HfTa2S2Se4 (space group #156); OFR2; D(E) averaged from about 0.2 eV below to about 0.2 eV above EF: 0.600 states/eV per atom
La2HfRh4Ge3 (lanthanum hafnium rhodium germanide) (space group #115), +2% biaxial strain in the (100) plane; r2SCAN+rVV10; D(E) averaged from about 0.2 eV below to about 0.2 eV above EF: 0.505 states/eV per atom
Hf3Zr3Ta2N2 (hafnium zirconium tantalum nitride) (space group #69); HISS; D(E) averaged from about 0.2 eV below to about 0.2 eV above EF: 0.400 states/eV per atom
intermetallic WNi2Zn3 (space group #123); DFT (r2SCAN); D(E) averaged from about 0.2 eV below to about 0.2 eV above EF: 0.425 states/eV per atom
GaB4P5 (space group #160), -1.5% biaxial strain in the (0001) plane; DFT (r2SCAN); D(E) averaged from about 0.2 eV below to about 0.2 eV above EF: 0.091 states/eV per atom; total energy per atom referenced to zero strain: 6.292 meV atom⁻¹; avg. in-plane stress (+ = tension): -4.740 GPa
AuMo4GeC2 (space group #187); r2SCAN+SOC; D(E) averaged from about 0.2 eV below to about 0.2 eV above EF: 0.541 states/eV per atom
Zr4SnC2Sb (space group P-6m2); hybrid DFT (HSE06); D(E) averaged from about 0.2 eV below to about 0.2 eV above EF: 0.336 states/eV per atom
MnRuI6 (manganese ruthenium iodide) (space group #12); DFT-LDA; D(E) averaged from about 0.2 eV below to about 0.2 eV above EF: 1.012 states/eV per atom; spin polarisation in the vicinity of the Fermi level: 3.39 %; largest local spin magnetic moment μ_spin: 4.206 Bohr magnetons